Simulation summary

When SbSeCl in P63mc is calculated with rev-vdW-DF2, the lowest optical-branch frequency at the BZ center (negative for an imaginary mode) is 23.51 cm⁻¹.